Formula	System	Method	Remark	Result
the reaction SiH4* + Cl* → SiH3* + HCl* on Si-terminated tetragonal MoSi2(112) precovered with 8.1 Cl per nm²	1.24 nm² cell	RPBE//rev-vdW-DF2	the surface itself rearranges; the layer has a lower arrangement that the search missed; the barrier may be too high, as the path starts above the reactants' lowest state; the layer rearranges into a higher form than its reference, and a lower one may exist; may include a further rebuilding of the surface	barrier height from the separately adsorbed reactants 2.32 eV
surface step Ir(CH2CHCH2)* + O* → Ir* + CH2CH(CH2)O* on an Ir(100) surface	-	rev-vdW-DF2	this method missed its lab check; the saddle is only one stage's, and another may be higher; DFT didn't follow the whole path; an earlier saddle may be higher	barrier height from the separately adsorbed reactants 1.27 eV
cyclo[CCCH2CHCHCHCHCH](ads) + O(ads) → cyclo[CCCH2CHCCHCHCH](ads) + OH(ads) on Rh(100)	-	RPBE//rev-vdW-DF2	-	barrier height from the separately adsorbed reactants 1.39 eV
the reaction H2* + Cl* → HCl* + H* on Ni/Si-terminated NiSi(111) precovered with 6.9 Cl per nm²	1.16 nm² cell	r2SCAN+rVV10//rev-vdW-DF2	the same calculation in rev-vdW-DF2 missed its lab check on clean surfaces' barriers; the layer rearranges into a higher form than its reference, and a lower one may exist	barrier height from the separately adsorbed reactants 0.94 eV; E_a,rev (from separately adsorbed products) 0.42 eV
reaction Co(EtCp)* + H* → Co* + EtCpH* on Co/Si-terminated CoSi2(110)	EtCpH: 1-ethylcyclopentadiene	RPBE//rev-vdW-DF2	-	barrier height from the separately adsorbed reactants 1.10 eV
reaction Ru(hfac)2(CO)2* + O* → Ru(hfac)2(CO)* + CO2* on Ru(0001)	hfac: hexafluoroacetylacetonate	RPBE//rev-vdW-DF2	a lower path, on which other bonds change too, may exist	barrier height from the separately adsorbed reactants 1.18 eV
the reaction Al(CH3CH(CH2)CH3)2* + Ni(tmeda)Cl2* → Al(CH3CH(CH2)CH3)2Cl* + Ni(tmeda)Cl* on Al/Ni-terminated NiAl(110)	tmeda: tetramethylethylenediamine	rev-vdW-DF2	this method missed its lab check; the path may rise further; only an estimate, as no saddle converged; further bonds break past the saddle	barrier height from the separately adsorbed reactants 0.29 eV
the reaction CHCHCHCCH* + O* → CHCCHCHC* + OH* on Cu(111)	-	optB88-vdW//rev-vdW-DF2	the same calculation in rev-vdW-DF2 missed its lab check	barrier height from the separately adsorbed reactants 1.04 eV